Simulation summary

## Hf$_{2}$PtS$_{3}$Se$_{3}$, neutral S vacancy (V$_{\mathrm{S}}$) (site 2 of 3) in a sheet, calculated in a cell of 27 atoms
TM results
ionisation energy: 5.7 eV

## Al$_{2}$InGaTe$_{2}$Se$_{2}$ (Pm, No. 6)
r2SCAN+D3(BJ) results
mean atomic volume: 29 Å³/atom

## BaRh$_{2}$In (P6$_{3}$/mmc, No. 194), (10-10) surface, t$_{film}$ = 8.0 Å
PBEsol+DMFT results
calculated VBM–CBM gap: 0.0 eV

## TiNbAl$_{2}$ (P4/mmm, No. 123), neutral Nb vacancy (V$_{\mathrm{Nb}}$), 32-site supercell, all Δμ = 0 relative to the elemental phases
TPSS results
remark: doubtful: it includes the strain energy of another functional's geometry
energy of formation: 1.9 eV